According to PET-OMat-S (machine-learned potential), tetragonal Zn₂CdNi₂Se₅ in I4̄m2, tetragonal has a volume of 22.7 Å³ per atom.
At the PET-OMat-S+D3(BJ) (machine-learned potential) level, trigonal CsGeBiI₆ in P312, trigonal (remark: doubtful: it relaxed to a cell whose proportions differ from the given one's by over 8%) shows a volume of 48.1 Å³ per atom.
According to PBEsol, orthorhombic Ga₅Ni₂Sr in Immm, orthorhombic has a volume of 16.8 Å³ per atom.
At the PBEsol level, orthorhombic Zn₂Cu₂SSe₃ in Cmmm, orthorhombic shows a volume of 16.6 Å³ per atom.
At the SevenNet-0 (machine-learned potential) level, Sr2CaBi2 in Cmc21 shows a volume of 38.3 Å³ per atom.
At the PBEsol level, tetragonal TiPb₂O₄ in I4/mmm, tetragonal (pressure: 12 GPa) shows a volume of 12.9 Å³ per atom.
According to AM05, tetragonal Sn₄Co in P4/nbm, tetragonal ((001) in-plane biaxial strain of +1%) has a volume of 21.9 Å³ per atom.
According to HSE06, triclinic Hg₂Ba₄AsP₃ in P1, triclinic (P1-ordered, unlike-pair fraction 38%) has a volume of 31.1 Å³ per atom.